At the r²SCAN + Landauer transport level, H-decorated asymmetric Σ75 (3 -4 0)/(2 -11 10) GB (52.2°) in fcc Cu (energetically lowest configuration sampled, 8.34 solute atoms per square nanometre) (remark: this method missed its lab check on pure metals' clean boundaries; a lower structure may exist) shows a specific resistance added to the clean boundary's of 0.206 fΩ m², a specific resistance of 0.402 fΩ m², a mean electron reflection probability of 31.9 % and a Landauer conductance per area of 0.7949 ×10¹⁵ S/m².
At the PBE0-D3(BJ)/SMD//B3LYP-D4 with no outer waters level, the reaction of [Cu(H2O)6]²⁺ with C2H3N3 in water to give [Cu(C2H3N3)(H2O)5]²⁺ and H2O (ligand, in any protonation state: 1,2,3-triazole) (remark: the same calculation in ωB97M-V/SMD missed its lab check; the method's mean absolute error on like measurements is 8.8 log units) shows a log10 of the binding constant at 25 °C of 4.3.
According to r2SCAN, niobium tin carbide MAX phase (remark: not checked against measurements) has a Fermi surface area summed over both spins of 26.5 Å⁻², a mean Fermi velocity of 7.18 ×10⁵ m/s and a density of states at the Fermi level of 0.401 states/(eV atom).
According to r²SCAN+rVV10, the 180° domain wall on (100) in polar orthorhombic (Pca21) ZrO2 (with the tetragonal pattern kept and the polar layers in register, strained across the polar axis by 0% along a and +3% along b) has a mean bond length of Zr (inside a domain) of 2.175 Å, a mean bond length of Zr (at the wall) of 2.172 Å and a mean bond length of Zr (at the moving wall's transition state) of 2.186 Å.
At the scalar-relativistic MP2 level, a single gas-phase pair of neutral Al and Zr atoms (head-on impact, CM-frame energies, lowest electronic state obtained) (remark: not checked against measurements; less sure, as one determinant describes the pair poorly) shows a distance of closest approach (at 3 eV) of 1.827 Å and a distance of closest approach (at 10 eV) of 1.568 Å.
According to r2SCAN, cubic germanium in Fd-3m, no. 227 (under isotropic tensile stress) has a lowest phonon frequency (over a small supercell's wavevectors without the translations, negative if imaginary, at 12% mean linear strain) of 2.13 THz.
According to PBEsol, wurtzite-type AlN with calcium substituted on 4.17% and tin on 4.17% of the cation sites (zero pressure, one Al44Ca2Sn2N48 SQS) has a static permittivity perpendicular to c (at fixed strain) of 8.66 and a static permittivity along c (at fixed strain) of 10.40.
At the LAK on r²SCAN geometries level, β-Ga2O3:Ge (C2/m, [Ge] = 9.5×10²⁰ cm⁻³, on 2.5% of Ga sites) (r2SCAN cell dimensions of the dopant-free crystal, periodic neutral dopants on 4-coordinate sites with O ligands, local point group m, spin-orbit effects excluded) (remark: not checked against measurements; another form is close in energy, and other methods may prefer it) shows a shift of the valence band edge on doping (aligned at the host's cores) of -0.030 eV, a spectral weight kept by the valence band edge of 97 %, a share of the valence band edge on Ge of 0.0 %, a shift of the conduction band edge on doping (aligned at the host's cores) of -0.099 eV, a spectral weight kept by the conduction band edge of 99 % and a share of the conduction band edge on Ge of 2.4 %.
According to r²SCAN+rVV10, the reaction O-H* + MoOCl4 → O-MoOCl3* + HCl on amorphous Al2O3 with 7.2 OH per nm² (1.11 nm² cell) (remark: this method missed its lab check on barriers; one patch of a glass that a learned potential made; other bonds change too; the slab has a lower form) has a transition-state energy (relative to the separated reactants) of -1.27 eV.
According to optB88-vdW//rev-vdW-DF2, Ru(10-15) with adsorbed CH2C(O)CHC(CH2)O (remark: the same calculation in rev-vdW-DF2 missed its lab check) has a formation energy (against CH4(g), H2O(g) and H2(g)) of 3.12 eV.
At the scalar-relativistic r²SCAN level, an isolated pair of neutral Mn and Rh atoms (lowest electronic state found, classical scattering by the repulsive part of the potential, Mn striking Rh at rest, by laboratory energy) (remark: not checked against measurements) shows a nuclear stopping cross section (at 153 eV) of 256 eV Å², a nuclear stopping cross section (at 460 eV) of 497 eV Å², a nuclear stopping cross section (at 1534 eV) of 949 eV Å² and a nuclear stopping cross section (at 4602 eV) of 1520 eV Å².
According to B3LYP-D4/C-PCM with no outer waters, aqueous-phase [MoCl(H2O)5]2+ (spin-3/2 octahedral complex) has a O-H bond length of the most positive H of 0.974 Å, a zero-point energy of 331.3 kJ/mol and a coordination number of Mo of 6.
According to rev-vdW-DF2, surface-bound CO on silicon-terminated tetragonal WSi2(112) has a zero-point energy change on adsorption of 0.07 eV, a net Bader charge on the adsorbate of -0.43 e, a work function change on adsorption (one adsorbate per 1.24 nm²) of 0.20 eV and a highest harmonic wavenumber of the adsorbate of 1903 cm-1.
At the r²SCAN+rVV10 level, (Gd, Ta):ZrO2, antipolar orthorhombic Pbca, Gd/(all cations) = 6.25%, Ta/(all cations) = 6.25% (zero pressure, one Zr28Gd2Ta2O64 SQS) shows a mean Bader charge of Gd of 2.21 e, a mean Bader charge of Zr of 2.69 e, a mean Bader charge of Ta of 3.04 e and a mean Bader charge of O of -1.34 e.
According to HSE06, Ge:ZrO2, monoclinic P21/c, with Ge on 3.12% of cation sites and uncompensated V_O on 1.56% of O sites (zero pressure, one Zr31GeO63 SQS) (remark: not checked against measurements) has a shortest edge of the pseudocubic cell of 5.146 Å, a middle edge of the pseudocubic cell of 5.207 Å and a longest edge of the pseudocubic cell of 5.328 Å.
At the optB88-vdW//rev-vdW-DF2 level, the reaction Co(Cp)* → Co(cyclo[CCHCHCHCH])* + H* on Co/Si-terminated CoSi(100) precovered with 13.7 Si per nm² (1.17 nm² cell) (remark: this method puts whole depositions too far uphill; the surface itself rearranges; the layer rearranges into a higher form than its reference, and a lower one may exist) shows a reaction energy (each species adsorbed separately) of -0.34 eV.
According to B2GP-PLYP-D3(BJ)//ωB97X-D3(BJ), electron-impact ion-pair formation from gas-phase CoCl2 giving CoCl⁺ and Cl⁻ (remark: not checked against measurements) has a thermochemical threshold energy at 0 K of 9.34 eV.
At the r²SCAN+rVV10 level, one Zr atom on free-standing nanoporous graphene with a H-terminated one-ring pore (6 C atoms removed, 6 rim atoms each bonded to one H) (remark: not checked against measurements) shows a barrier to pass through the sheet from where it lands of 0.82 eV.
At the r²SCAN with semicore states level, an O atom (bonded to 3 Ga at 1.84 to 1.91 Å) (the higher in coupling of 2 such) in non-crystalline Ga2O3 (pristine structure from quench run 1) (remark: such values missed their lab check; a learned potential made the glass) shows a quadrupole coupling C_Q of ¹⁷O of 5.53 MHz.
According to ωB97M-V//r²SCAN+rVV10, the reaction MoH(C5H5)2* + H2 → MoH2(C5H5)* + CpH on amorphous SiO2 with 4.1 OH per nm², carrying the product of O-H* + MoCp2H2 → O-MoH(C5H5)2* + H2 (supercell area of 1.45 nm²) (remark: not checked against measurements; one patch of a glass that a learned potential made; the precursor's own reaction is doubtful; the slab has a lower form) has a reaction energy (from the separated reactants to the separated products) of 2.08 eV.
At the HSE06 level, O vacancy near the amorphous SiO2/amorphous InGaZnO4 interface (model 2) (site with 1 Ga, 1 In and 1 Zn neighbors in amorphous InGaZnO4, 2.3 Å away from interface 1) (remark: one site in one model; one charge is only metastable; the defect moves or rebonds away from this site; not converged with the cell's size; an unsure charge correction; a lower structure may be missing; this method missed its lab check; includes rebonding) shows a vertical level above valence band of amorphous InGaZnO4 (charge +1 to +2) of 1.01 eV and a mass-weighted displacement ΔQ between the charge states (+2/+1) of 28.2 amu^½ Å.
At the transition-state theory on optB88-vdW//r²SCAN+rVV10 level, the reaction Mo(NtBu)2(NMe2)2 → Mo(NtBu)2(NMe2)* + NMe2* (Mo(NtBu)2(NMe2)2 = bis(tert-butylimido)bis(dimethylamido)molybdenum) at a full inhibitor layer of acetylacetone (enol) (bound by Hacac → C5H7O2* + ½ H2; 2.7 per nm²), less one molecule per cell, on clean W(110) surface (10 Pa gas pressure, 1.48 nm² cell) (remark: not checked against measurements; a product has no bond to the surface, and might desorb; its electronic state is in doubt; with estimated vibrations) shows a log10 of the reverse rate constant in s⁻¹ (250 °C) of 6.2.
According to optB86b-vdW on r²SCAN geometries, Ni migration by the vacancy mechanism in Ti5Si3 in P63/mcm (on Ti's site, paired with a vacancy of Ti) (remark: the same calculation in r2SCAN missed its lab check; a lower electronic state may exist) has an activation energy of diffusion at a fixed vacancy concentration of 2.33 eV.
At the HSE06 level, a vacancy of Hf in monoclinic HfO2 in P21/c (charge -1, spin 1/2, about C1 symmetry, nucleus: Hf with 7 O at 2.05 to 2.24 Å, 5.77 Å from the atom with the most spin) (remark: the state is in doubt) shows a net spin on the atom (in its Voronoi cell) of 0.000 electrons.